First-principles data

crystal  symmetry  functional  bulk modulus [GPa]
Zr2Ni3Ga5  Cmc21, #36  DFT (r2SCAN)  140